Computed values

Q: What does r²SCAN+rVV10 on rev-vdW-DF2 geometries give for an ordered monolayer of the carboxylic acid C7H6O2 (R-COOH → RCOO* + H*, R = phenyl, H* on a surface anion) on bare SnO2(110) in the rutile structure (remark: this kind of calculation missed its lab check; sensitive to the slab's thickness)?
A: The molecular areal density of lowest energy per molecule (candidates 2.33, 3.11 and 4.66) is 2.33 molecules/nm².

Task: estimate the optB88-vdW on rev-vdW-DF2 geometries result for an ordered monolayer of the phosphonic acid C7H9O3P (R-PO(OH)2 → RPO3H* + H*, R = benzyl, H* on a surface anion) on clean monoclinic ZrO2(-111) (remark: this kind of calculation missed its lab check; at one density or more, a proton has passed between the heads, so the equation gives their average form; at one density or more, protons moved, so the layer isn't quite the equation's product).
Answer: energetically most favourable coverage on a per-molecule basis, of 2.25 and 4.51 2.25 molecules/nm²